Compound; Space group; System; Functional; Calculated bandgap [eV]
Ta5Ga3; I4/mcm, tetragonal; +1.6% equibiaxial strain in (110); GAM; 0.00